third transition state in the aqueous cleavage of the Si-P bond of SiH2(OH)-PH2 (a cluster model of phosphorus-doped silicon) by NH2O⁻, 3 further explicit waters, etchant at 1 mol/L, associative path; at this point: H transfer by B3LYP-D4/C-PCM => Si–P distance to the leaving group 3.988 Å, imaginary frequency magnitude 1090 cm^-1
the intermediate in the aqueous oxidation of the Si-P bond of SiH2(OH)-PH2 (a cluster model of phosphorus-doped silicon) by ClO⁻, 3 further explicit waters, etchant at 1 mol/L, multistep oxidation; at this point: adduct by B3LYP-D4/C-PCM => Si–P distance to the leaving group 2.292 Å